Simulation summary

1. (001)-oriented monoclinic ZrO2 after surface hydroxylation (7.5 × 10¹⁴ OH/cm² in bridging sites), C atom (in C9H21O3Ti; bonded to 3 H and C; one of 6 alike) of the adsorbed product of the step O-H* + Ti(OiPr)4 → O-Ti(OiPr)3* + iPrOH, coverage 0.93 per nm²: HSE06 ΔSCF on r2SCAN+rVV10 geometries (remark: its lab check passed, but had no case like this; the product may have lower forms) EB(C 1s) (adsorbate-free surface E_vac = 0, calibrated to one experimental line) 289.73 eV
2. amorphous In-Zn oxide (In:Zn = 5:1), O atom (bonded to 4 In at 2.14 to 2.21 Å), defect-free, quenched sample 6: r2SCAN with semicore states (remark: such values missed their lab check; a learned potential made the glass) NQCC C_Q for ¹⁷O 2.28 MHz
3. TiO2 (anatase, 16 f.u.) with Pb on 1 of the Ti sites and 2 H in interstitial positions, lowest arrangement found, stress-free, space group C2, the ideal anatase cell's axes a ≤ b: DFT-LDA (remark: not checked against measurements) length of lattice vector a 3.724 Å, unit-cell edge length b 3.724 Å, unit-cell edge length c 10.054 Å, V/Z 34.85 Å3, maximum absolute deviation of the lattice angles α, β, γ from 90° 0.2 degrees
4. the reaction HF* → F* + H* on Si-terminated MnP-type RhSi(011) (axes b < a < c) precovered with 10.1 F per nm², 1.58 nm² cell: harmonic transition-state theory on rev-vdW-DF2 (remark: this method missed its lab check on clean surfaces' barriers; the surface itself rearranges; the layer rearranges into a lower form than its reference; the layer has a lower arrangement that the search missed; counts from the reactant's rearranged layer; the top may be too high, as its layer is in a higher form than the reactant's; may include a further rebuilding of the surface) log10 of the forward rate constant in s⁻¹ at 200 °C 8.5, log10 of the forward rate constant in s⁻¹ at 300 °C 9.2, log10 of the forward rate constant in s⁻¹ at 400 °C 9.7
5. amorphous oxide of Ga and Zn in the atomic ratio 1:5, O atom (neighbours Ga at 1.89 Å (which has 4 O), Zn at 1.97 Å (3 O), Zn at 2.06 Å (4 O), Zn at 2.28 Å (5 O); 2.22 Å from the defect) at an O vacancy (charge +2; the missing O was bonded to 4 Zn; nearest metals Zn at 2.1 Å, Zn at 2.4 Å, Zn at 2.6 Å, Zn at 3.0 Å and Ga at 3.2 Å): r2SCAN meta-GGA (remark: such values missed their lab check; a learned potential made the glass; includes a lasting rearrangement of the glass) NQCC C_Q for ¹⁷O 2.72 MHz, electric-field-gradient (EFG) asymmetry η 0.33
6. Al2O3(1-102) (α phase, hydroxylated, terminal OH: 4.1 nm⁻², bridging OH: 4.1 nm⁻²), C atom (in C2H6Al; bonded to 3 H and Al) of reacted AlMe3 (split into C2H6Al (on Al and O) and CH3 (on Al)), coverage 0.82 per nm²: HSE06 ΔSCF on r2SCAN+rVV10 geometries (remark: not checked against measurements; other products may be lower) C 1s core-level shift (CLS) referenced to C coordinated by 3 H and Al in the free AlMe3 molecule -0.97 eV
7. Zn4SeS3 (P-43m), Si on S's site, an ordered alloy: r2SCAN with HSE06 band edges (remark: a charge may not be stable; the host's gap may be too narrow) (+/2+) thermodynamic transition level above the valence band edge 0.54 eV, (+/2+) thermodynamic transition level below the conduction band edge 2.49 eV, (0/+) thermodynamic transition level above the valence band edge 0.71 eV, (0/+) thermodynamic transition level below the conduction band edge 2.32 eV
8. α-quartz O2Si, sulfur replacing oxygen paired with sulfur replacing oxygen, charge +1, spin 1/2, about C2 symmetry, nucleus: O with 2 Si at 1.61 to 1.62 Å, 3.38 Å from the atom with the most spin, mean of 2 alike: HSE06 hybrid DFT smallest-magnitude principal value of the ¹⁷O hyperfine tensor -1.95 MHz, intermediate-magnitude principal value of the ¹⁷O hyperfine tensor -1.96 MHz, largest-magnitude principal value of the ¹⁷O hyperfine tensor -4.18 MHz, core-polarization contribution to the ¹⁷O isotropic hyperfine coupling constant 0.46 MHz
9. 4H-CSi (P63mc, no. 186), boron replacing silicon paired with magnesium replacing silicon, 4H polytype, charge 0, spin 3/2, on the quasi-cubic site of Si and the quasi-cubic site of Si, about C1 symmetry, nucleus: C with 1 B at 1.77 Å and 3 Si at 1.89 to 1.90 Å, 2.62 Å from the atom with the most spin: DD-PBE0 on HSE06 geometries (remark: the ground state is unsure) A_iso(¹³C) 17.0 MHz, anisotropic ¹³C HFC A_aniso (A∥ = A_iso + 2A_aniso) 3.41 MHz, site spin magnetisation (Voronoi-cell integration) 0.111 electrons
10. CH2OH on Ru(0001) with 2.9 preadsorbed CH2CHCH2 per nm², 1.02 nm² cell: r2SCAN+rVV10//rev-vdW-DF2 (remark: the same calculation in rev-vdW-DF2 missed its lab check on clean surfaces) formation energy w.r.t. CH4(g) + H2O(g) + H2(g) 0.88 eV, adsorption energy difference from the bare surface (positive if weaker) 0.14 eV
11. aq. H2O2 oxidation of SiH2(GeH3)-GeH3 (Si-Ge bond, SiGe cluster model), 1 further explicit water, etchant at 1 mol/L, one-step oxidation: r2SCAN-D4/SMD//B3LYP-D4 (remark: this method missed its lab check) complexation free energy at 25 °C (reactant complex minus separated reactants) 27.7 kJ/mol, transition-state free energy relative to infinitely separated reactants at 25 °C (Si–O and Ge–O bonds form as Si–Ge and O–O bonds break) 133.6 kJ/mol, ΔG(separated reactants → product complex) at 25 °C -388.5 kJ/mol
12. Os-doped 2H-MoS2 (P63/mmc) with 4.17% of Mo sites substituted (7.7×10²⁰ cm⁻³), bulk layered crystal, periodic array of neutral dopants, at the undoped r2SCAN+rVV10 lattice, site symmetry mm2, no spin-orbit coupling: r2SCAN on r2SCAN+rVV10 geometries (remark: not checked against measurements) doping shift of the fourth-lowest component of the split conduction band edge 0.272 eV, spectral weight of the fourth-lowest level into which the conduction band edge splits 8 %
13. Si dangling-bond defect (nearest neighbors: two O, one Si) near the Si0.75Ge0.25(110)/SiO2 interface with the Si0.75Ge0.25 epitaxially strained to Si, 1.4 Å into the amorphous SiO2 from interface 1, total charge 0, reaction: Si-Cl + H2O → Si-OH + HCl: HISS (remark: one path at one site in one model; a higher saddle may be missing; not checked against measurements) ΔETS relative to a lone neutral passivated DB and H2O gas 1.00 eV
14. one adsorbed Ge atom on the bare (110) surface of InAs: GGA-PBEsol (remark: the same calculation in r2SCAN+rVV10 missed its lab check on barriers) adatom migration barrier for hopping in the most favorable direction 0.678 eV, activation energy for surface diffusion by hopping, second-lowest-barrier direction 0.833 eV
15. bare TiO2-terminated tetragonal SrTiO3(001) after adsorption of 0.8 HCl per nm², reaction HCl(g) → HCl(surface, split or whole), 1.21 nm² cell: RPBE//r2SCAN+rVV10 (remark: not checked against measurements) ΔEr averaged over coverage from 0 to this value -1.38 eV
16. bare buckled-dimer Ge(100)-p(2×2) + F (3.1 nm⁻²), recoil ejection of F from the surface, kick along the outward normal to the F atom, which has 1 F-Ge bond to the surface and is outermost, 1.28 nm² cell at 0 K: r2SCAN molecular dynamics (remark: this method missed its lab check on differences between elements' cohesive energies; from the kinematics of one elastic head-on hit from behind, so not a sputtering threshold) minimum incident He ion energy to reach the recoil threshold 8.81 eV, minimum incident Ne ion energy to reach the recoil threshold 5.07 eV, minimum incident Ar ion energy to reach the recoil threshold 5.80 eV, minimum incident Kr ion energy to reach the recoil threshold 8.41 eV, minimum incident Xe ion energy to reach the recoil threshold 11.5 eV, lowest primary electron energy able to impart the threshold recoil 42.1 keV
17. gas-phase abstraction reaction of O atoms with Zn(CH3)2 to give Zn(CH2)(CH3) and OH: CCSD(T)//ωB97X-D3(BJ) (remark: the same calculation in ωB97M-V missed its lab check on activation energies; the saddle lies below the separated products; its basis overbinds saddles with such heavy atoms, so the barrier is probably too low) activation enthalpy at 298 K relative to the separated reactants on the triplet surface -47.4 kJ/mol
18. diamond cubic Si (Fd-3m), Al on Si's site next to interstitial Ni, charge -1, Cs symmetry, atom: the defect's Al, with 4 Si and 1 Ni as neighbours: RPBE at r2SCAN's lattice highest local vibrational mode (LVM) frequency with only this atom allowed to move (64-site supercell, single-k-point sampling) 417 cm^-1
19. c-In2O3, molybdenum replacing indium, charge +1, spin 1, on the In site with 6 O at a mean 2.19 Å, about C2 symmetry, nucleus: O with 1 Mo at 2.01 Å and 3 In at 2.24 to 2.30 Å, 2.01 Å from the atom with the most spin, mean of 2 alike: DD-PBE0 on HSE06 geometries (remark: the sign means little, as η is near 1) oxygen-17 quadrupole coupling constant (QCC) 2.76 MHz
20. (CH3)2NNH2(ads) → CH3N(CH2)NH2(ads) + H(ads) on Rh(111) at a CO precoverage of 9.9 nm⁻², 1.01 nm² cell: harmonic transition-state theory on r2SCAN+rVV10//rev-vdW-DF2 (remark: the same calculation in rev-vdW-DF2 missed its lab check on clean surfaces' barriers; the layer rearranges into a higher form than its reference, and a lower one may exist; the slab's lower magnetic state isn't used; may be too fast, as any rise to the separated fragments isn't counted) log10 of the forward rate constant in s⁻¹ at 200 °C 6.9, log10 of the forward rate constant in s⁻¹ at 300 °C 8.2, log10 of the forward rate constant in s⁻¹ at 400 °C 9.1
21. amorphous oxide of In and Ga in the atomic ratio 1:5, O atom (bonded to 3 Ga; 2.65 Å from the defect) at interstitial H (charge -1; as a hydroxyl; nearest metals Ga at 2.5 Å, Ga at 2.5 Å, Ga at 2.6 Å, Ga at 2.6 Å and Ga at 3.0 Å): r2SCAN meta-GGA (remark: such values missed their lab check; a learned potential made the glass; metals trap two of the electrons, and in HSE06 such forms are almost never as stable as charge +1) NQCC C_Q for ¹⁷O 5.48 MHz, electric-field-gradient (EFG) asymmetry η 0.16
22. ferroelectric orthorhombic HfO2, carbon replacing oxygen paired with hydrogen at an interstitial site, charge +3, at a 3-fold site of O, C1 symmetry, atom: the defect's C, with 1 H, 2 O and 3 Hf as neighbours: r2SCAN meta-GGA single-atom spring constant k_max along the stiffest direction with all other atoms clamped 46.2 eV/Å², on-site IFC (intermediate axis, other atoms fixed) 30.5 eV/Å², self-force constant along the softest principal axis with the rest of the lattice frozen 24.3 eV/Å²
23. Si0.5Ge0.5(100)-(2×1) slab whose dimer atoms each carry one H, reaction Si-H* + Si2Cl6 → Si-Si(SiCl3)Cl2* + HCl (ligand exchange on a hydrogen-ended surface; SiCl3 = trichlorosilyl), 1.22 nm² cell: r2SCAN+rVV10 (remark: not checked against measurements; one random arrangement of the alloy) surface reaction barrier from the adsorbed reactant, E_act 1.84 eV, apparent activation energy (TS relative to the separated reactants) 1.36 eV, reverse reaction barrier relative to the adsorbed product state 1.03 eV, energetic span δE, max(Ej − Ei) with state j after state i, desorption included 1.84 eV
24. uncoated MgO(100) substrate, ordered monolayer of the alcohol C12H26O (R-OH → RO* + H*, R = dodecyl, H* on a surface anion): optB88-vdW on rev-vdW-DF2 geometries (remark: this kind of calculation missed its lab check; at one density or more, protons moved, so the layer isn't quite the equation's product) packing density with the lowest energy per molecule among 3.25, 3.79 and 4.55 4.55 molecules/nm²
25. GaP, platinum replacing gallium, charge +1, spin 1, about Cs symmetry, nucleus: Ga with 4 P at 2.35 to 2.38 Å, 3.9 Å from the atom with the most spin: DD-PBE0 on HSE06 geometries (remark: the ground state is unsure) site spin magnetisation (Voronoi-cell integration) 0.025 electrons
26. a-InGaZnO4 (6.9 OH/nm²), band of the bend of OH bonded to two Zn (mixed with the bend of OH bonded to Ga; the higher in wavenumber of 2 such; one mode per cell) at the reacting site after the step O-H* + AlMe3 → O-AlMe2* + CH4, 1.2 nm² cell: rev-vdW-DF2 (remark: such values missed their lab check in r2SCAN+rVV10; one small patch, and a learned potential made the glass; the product may have lower forms) vibrational frequency in the harmonic approximation 865 cm^-1
27. PF2O* → PFO* + F* on Pt(111): rev-vdW-DF2 (remark: not checked against measurements) ΔEr (each adsorbed species calculated separately) 1.04 eV
28. beta-N4Si3, germanium replacing silicon paired with hafnium replacing silicon, net spin 1 μB at charge -1 and 0 μB at charge -2, in a metastable form at charge -2: HSE06 hybrid DFT (remark: one charge is never the lowest (negative U); such barriers missed their lab check, and real ones can be far lower) classical barrier for electron capture at charge state -1 (configuration-coordinate diagram) 0.07 eV, non-radiative electron-capture barrier by Marcus theory, starting from charge state -1 0.09 eV, activation barrier for capture of a hole at charge -2, Marcus model 2.40 eV
29. amorphous oxide of Ga and Zn in the atomic ratio 2:1, Ga atom (with a share of the trapped electrons; neighbours O at 1.85, 1.92 and 2.05 Å; nearest metal Zn at 2.43 Å; 1.71 Å from the defect) at an O vacancy (charge 0; the missing O was bonded to 2 Ga and 1 Zn; nearest metals Ga at 1.7 Å, Zn at 1.7 Å, Ga at 2.4 Å, Ga at 3.2 Å and Ga at 3.5 Å): LAK ΔSCF on r2SCAN geometries (remark: not checked against measurements; a learned potential made the glass) Ga 2p XPS binding energy shift vs. the mean over Ga atoms in the defect-free film -0.52 eV
30. a single Ti adatom at a close-packed step of V(110): transition-state theory on RPBE with PBEsol's prefactor (remark: the same calculation in r2SCAN+rVV10 missed its lab check on barriers) single-path hop rate of a step-attached adatom along the step foot at 25 °C 1.2e+09 s⁻¹, single-path hop rate of a step-attached adatom along the step foot at 100 °C 5.4e+09 s⁻¹, single-path hop rate of a step-attached adatom along the step foot at 250 °C 3.2e+10 s⁻¹, single-path hop rate of a step-attached adatom along the step foot at 400 °C 8.4e+10 s⁻¹
31. amorphous In-Ga oxide (In:Ga = 2:1), O atom (bonded to 3 In and 1 Ga; 3.30 Å from the defect) at an O vacancy (charge 0; the missing O was bonded to 2 In and 2 Ga; nearest metals Ga at 1.6 Å, In at 2.1 Å, Ga at 2.2 Å, In at 2.4 Å and Ga at 3.4 Å): HSE06 on r2SCAN geometries (remark: such values missed their lab check; a learned potential made the glass; the structure isn't a minimum in HSE06) NQCC C_Q for ¹⁷O -3.05 MHz
32. aqueous cleavage of the Si-O bond of Si(CH=CH2)(CH3)2-OSiH3 (a cluster model of a silylated oxide or low-k film) by OH⁻, 3 further explicit waters, etchant at 1 mol/L, associative path: PBE0-D3(BJ)/SMD//B3LYP-D4 (remark: this method missed its lab check; the change with temperature is unreliable) log10 k (Eyring, per bond, k in s⁻¹, 80 °C, 1 M etchant) 1.0